binary-encounter-Bethe (BEB) theory on G0W0 levels//ωB97X-D3(BJ) gives gaseous InMe(NH2) (name: amido(methyl)indium) (remark: not checked against measurements) an electron-impact ionisation rate coefficient for Maxwellian electrons at kT = 2 eV of 7e-16 m³/s, an electron-impact ionisation rate coefficient for Maxwellian electrons at kT = 3 eV of 4e-15 m³/s, an electron-impact ionisation rate coefficient for Maxwellian electrons at kT = 5 eV of 2e-14 m³/s and an electron-impact ionisation rate coefficient for Maxwellian electrons at kT = 10 eV of 8.7e-14 m³/s.
B2GP-PLYP-D3(BJ)//ωB97X-D3(BJ) gives gaseous CoCl2(thf)⁺ (quintet, cation of: dichloro(tetrahydrofuran)cobalt) (remark: the triplet is spin-contaminated, so the true gap may differ much) an electronic energy of the S = 1 state relative to the S = 2 state of 0.64 eV.